rhombohedral ordered YTe0.75Se0.25 (No. 166); r2SCAN+rVV10; CIELAB lightness L*: 63; CIELAB a*: 15; b* value: 31; CIELAB chroma: 35